Within r2SCAN, CaTh(AsO4)2 in I-4m2 is found to have a volume of 14.0 Å³/atom.
thiospinel CuRh₂S₄ was studied in HSE06, where its computed band gap equals 0.00 eV. In experiments on it, the band gap is 0 eV (a metal, no gap).
Within HSE06, SrCaTi2O6 in Pmn21 is found to have a formation energy of -3.26 eV/atom.
The neutral point defect V_C in Hf₂Cr₂C₃ in C2/m, no. 12 was studied in r2SCAN, where its change of the net moment by a vacancy equals 2.97 μB.
RbNa₂PO₄ in I4̄2m, no. 121 was studied in r2SCAN, where its shear modulus equals 26 GPa and its Young's modulus equals 68 GPa.
Ti₂FeHg in P4/nmm, no. 129 was studied in r2SCAN, where its bulk modulus equals 107 GPa.
Within r2SCAN+rVV10, Bi₂SF₄ in C2/m, no. 12 is found to have a shear modulus of 27 GPa and a Young's modulus of 72 GPa.
Within PBEsol, CaEr₃Co₇Si₇ in P4/nmm, no. 129 is found to have a bulk modulus of 106 GPa.
The (110) face of Sr₃Mg₈Rh₄ in Fm3̄m, no. 225 was studied in r2SCAN, where its surface energy equals 0.84 J/m2.
TaMnCo₂ in Fm3̄m, no. 225 was studied in r2SCAN, where its formation energy equals -0.29 eV/atom.
Within the study of a defect (r2SCAN, against HSE06's band edges), the point defect N_O in PbSi₂O₅ in P2₁/c, no. 14 is found to have a defect's formation energy in mid-gap, under the growth that favours it of 2.65 eV.
Within RPBE, the (103) face of Rh₅IrAs₃ in I4̄m2, no. 119 (remark: on the Rh2Ir side of (103), nearest to Ir) is found to have a barrier to splitting gaseous H2 in RPBE of 0.10 eV and a transition-state energy for splitting H2 in RPBE of 0.10 eV.